formula, case, functional, remark, adsorption energy E_ads (negative = exothermic) [eV]
"ZnEt2 adsorbed on hydroxylated bixbyite In2O3(111), with 3.4 bridging OH per nm²", "non-dissociative adsorption, θ = 0.56 nm⁻²", RPBE-D3//r²SCAN+rVV10, "not checked against measurements; at best metastable, as a reacted form is lower in r2SCAN+rVV10; a bond of the surface opens", -0.54